formula & space group & case & method & remark & maximum local spin moment [μB] \\
\hline
CsFeS2O8 & P-3 & - & LDA & not the ground state & 4.147 \\
TlCuBiCl6 & C2 & - & r2SCAN & - & 0.576 \\
TmSeO$_{3}$Cl & Pnma, orthorhombic & (010)-oriented surface, 6.9 Å film & TM & - & 1.863 \\
MnCaF$_{6}$ & C2/m, monoclinic & (100)-oriented surface, 7.8 Å film & r2SCAN & doubtful: the result may have an error that comes from the set-up or the analysis & 2.501 \\